Within PBEsol on r2SCAN+rVV10 geometries, an unsupported (100) nanosheet comprising 6 cationic layers of orthorhombic Pca21-HfO$_2$ (polar axis c, 1×2 cell, bare, doped with 2 N for O and 1 O vacancy per 51 Å² cell, dopants in the second cation layer) (remark: the same calculation in r2SCAN+rVV10 missed its lab check; the doped film is only metastable with the dopants in the middle) is found to have a segregation energy from the film's middle (negative if favorable) of -0.270 eV per N.